Q: What does PBEsol give for silicon at the coincidence-lattice interface of rhodium (111) with the titanium-terminated (111) face of TiN (1.00 nm² of interface per solute atom, surface cell ratio 16:13, relative rotation 13.9°, residual TiN strain -0.4% / -0.4%) (remark: not checked against measurements; an idealized interface, with no sites tried inside the TiN)?
A: The E_seg,min (from a bulk Rh substitutional site, negative if bound) is 0.00 eV.

Q: What does scalar-relativistic r2SCAN give for a free pair of neutral fluorine and cobalt atoms (head-on approach along the lowest potential curve found, at the stated c.m. energy) (remark: not checked against measurements; r2SCAN's free Co atom has a configuration that isn't the lowest in CCSD(T))?
A: The classical turning point at 1 eV is 1.291 Å, the classical turning point at 3 eV is 1.245 Å, the classical turning point at 10 eV is 1.138 Å, the classical turning point at 30 eV is 0.983 Å and the classical turning point at 100 eV is 0.763 Å.

Q: What does rev-vdW-DF2 give for a single Rh_Si defect 4.4 Å beneath the Si-terminated (111) surface of C54-TiSi2 (axes chosen so that a < b < c) (remark: this method missed its lab check on pure metals; the clean surface is partly reconstructed)?
A: The substitution energy of Rh for Si relative to bulk Rh and bulk Si is 0.52 eV.

Q: What does r2SCAN+rVV10//rev-vdW-DF2 give for the F-transfer step from adsorbed CF3CO to the Rh(211) surface, CF3CO* → CF2CO* + F* (remark: the same calculation in rev-vdW-DF2 missed its lab check; the slab's lower magnetic state isn't used)?
A: The transition-state energy relative to the adsorbed reactant is 0.86 eV.